With DD-r²SCAN, we obtain for Fe on Ge's site in rutile GeO2 (space group P42/mnm) (net spin 2 μB at charge 0 and 3 μB at charge -1, in a metastable form at charge -1) (remark: a lower electronic state was found; such barriers missed their lab check, and real ones can be far lower) a classical capture barrier from the configuration-coordinate curves (electron capture at charge 0) of 0.53 eV, a Marcus capture barrier (electron capture at charge 0) of 0.65 eV, a classical capture barrier from the configuration-coordinate curves (hole capture at charge -1) of 0.28 eV and a Marcus capture barrier (hole capture at charge -1) of 0.20 eV.
With r²SCAN+rVV10//rev-vdW-DF2, we obtain for RuO2 on Al/Ru-terminated RuAl(110) (remark: the same calculation in rev-vdW-DF2 missed its lab check on binding energies; the slab's lower magnetic state isn't used) a harmonic free energy of adsorption at 10 Pa (200 °C) of -4.34 eV, a harmonic free energy of adsorption at 10 Pa (300 °C) of -4.05 eV and a harmonic free energy of adsorption at 10 Pa (400 °C) of -3.77 eV.